Computed values

The reaction O-H* + SiMe3(NHSiMe3) → O-SiMe3* + SiMe3(NH2) (SiMe3(NHSiMe3) = hexamethyldisilazane) on amorphous SiO2 with 4.1 OH per nm² (1.45 nm² cell) was studied in r²SCAN+rVV10 (remark: this method missed its lab check on barriers; one patch of a glass that a learned potential made; the reference surface relaxed to a lower form; the slab has a lower form), where its surface reaction barrier starting from the adsorbed state equals 0.53 eV, its saddle-point energy relative to the isolated reactants equals -0.58 eV and its largest barrier from a minimum on the path itself equals 0.60 eV.